Simulation summary

Calculations on ScGd3O in No. 221 (-1.2% biaxial strain in the (001) plane) with r2SCAN (remark: not the ground state; without LO-TO splitting) yield a highest phonon wavenumber at q = 0 (without LO–TO splitting) of 284 cm⁻¹.
With SevenNet-l3i5 (machine-learned potential), we obtain for AlGaCdSc in No. 47 (remark: without LO-TO splitting) a highest phonon wavenumber at q = 0 (without LO–TO splitting) of 227 cm⁻¹.